r2SCAN meta-GGA run on amorphous InGaZnO4 cooled from the melt at 270 K/ps, O atom (bonded to 1 In, 1 Ga and 1 Zn; 2.57 Å from the defect) at interstitial H (charge -1; as a hydroxyl; nearest metals Ga at 2.4 Å, In at 2.6 Å, In at 2.6 Å, Zn at 3.0 Å and Ga at 3.2 Å) (remark: not checked against measurements; a learned potential made the glass; it may ionize in a larger cell; metals trap two of the electrons, and in HSE06 such forms are almost never as stable as charge +1; includes a lasting rearrangement of the glass; without the cell's charged background, about 0.2 eV higher per unit of positive charge; with the core hole its sign may differ) finished: initial-state O 1s binding-energy shift (relative to its element's mean in the defect-free film) = -0.46 eV, initial-state O 1s binding-energy shift (relative to the same atom without the defect) = -0.12 eV